Calculated properties

compound  space group  system  measured  theory  remark  result
SC16 AsGa  -  (001) surface, 3.5 Å slab  AsGa (F-43m): ionisation energy 5.58 eV ((001) face, c(4x4) reconstruction, work function plus Fermi level position 0.73 eV)  GGA-PBEsol  -  ionization potential (IP) 5.54 eV
Sc5Ag4Si  P4/mmm  -  -  PET-MAD-S 1.6 (machine-learned potential)  -  cell volume per atom 19.6 A^3/atom
ordered SiS0.5Se1.5  Cm  As-on-Se substitution (site 3 of 3), site fraction 1/18  -  r2SCAN+D3(BJ)  -  total magnetization of the cell 1 μ_B; highest spin moment of any atom 0.375 μ_B
BGaMo2  P63/mmc  -  -  GGA-PBEsol  -  electronic DOS in a window of about ±0.2 eV centered on the Fermi energy 0.546 states/eV per atom; Voigt–Reuss–Hill shear modulus 106.1 GPa; Hill Young's modulus E_H 272.0 GPa; elastic constant C11 326.4 GPa; elastic constant C12 110.1 GPa; elastic constant C13 181.4 GPa
AuCsTe  Pmma  (001) surface, 14.5 Å slab  -  GGA-PBEsol  -  ionization potential (IP) 3.52 eV
Ga4HgSb4Se  Cm  Sn-on-Sb substitution (site 4 of 4), site fraction 1/12  -  r²SCAN  -  substitutional energy 0.78 eV
FeRe4Si3  I4/mcm  -  -  MACE-MPA-0 (machine-learned potential)  -  elastic constant C44 70.79 GPa; highest zone-center phonon frequency of the computed cell 454.9 cm^-1; Hill-averaged Poisson ratio 0.362; v_L (polycrystal) 5.744 km s⁻¹; transverse acoustic velocity v_T in polycrystalline form 2.673 km s⁻¹; Debye temperature Θ_D from the average sound velocity 380.9 K
AgAuH6Rb2  I4/mmm  -  -  HISS  -  m_e* 0.77 m_e
Bi3In4  R-3  neutral Bi on the In site (site 1 of 3), In-rich case, periodic cell with 28 atoms  -  GGA-PBEsol  -  defect formation energy 0.16 eV
Ba2CuO3  Immm  N-on-O substitution (next to 1 Cu), dopant: N, 6.67%  -  r²SCAN  doubtful: the average over energy may be far from the value at the Fermi level itself, and can even change the other way  electronic DOS in a window of about ±0.4 eV centered on the Fermi energy 0.204 states/eV per atom
LiLuSeS  P1  -  -  HISS  -  orientationally averaged effective hole mass (harmonic average) 0.651 m_e; Voigt–Reuss–Hill shear modulus 31.24 GPa; Hill Young's modulus E_H 77.73 GPa; highest zone-center phonon frequency of the computed cell 289.6 cm^-1; formation energy referenced to the R-3m phases of LiLuS2 and LiLuSe2 6.595 meV atom⁻¹; Hill-averaged Poisson ratio 0.244
CuBi  Pmma  sheet, 1 layer  -  BEEF-vdW  -  E_vac − E_F 3.98 eV